Calculated properties

Calculations on the Cu_Si defect in the topmost plane of the Si-terminated (021) surface of ZrSi2 (axes c < a < b) with rev-vdW-DF2 yield a perpendicular height of copper measured from the outermost atoms of the clean surface of 0.09 Å, a Cu displacement from the ideal lattice site of 0.17 Å, a Cu–Si nearest-neighbour distance of 2.37 Å, a Cu–Zr nearest-neighbour distance of 2.87 Å, a Bader net atomic charge Q(Cu) of -0.47 e and a largest shift in a host atom's position of 0.09 Å. Calculations on aniline adsorbed on bare amorphous Al2O3 (1.11 nm² cell) with transition-state theory on ωB97M-V//r²SCAN+rVV10 (remark: not checked against measurements; one patch of a glass that a learned potential made) yield an Arrhenius desorption activation energy of the intact molecule at 250 °C of 1.74 eV, a base-10 logarithm of the rate constant for desorption of the intact molecule in s⁻¹ at 150 °C of -2.8, a base-10 logarithm of the rate constant for desorption of the intact molecule in s⁻¹ at 250 °C of 1.2, a base-10 logarithm of the rate constant for desorption of the intact molecule in s⁻¹ at 350 °C of 3.9 and a base-10 logarithm of the rate constant for desorption of the intact molecule in s⁻¹ at 450 °C of 5.8.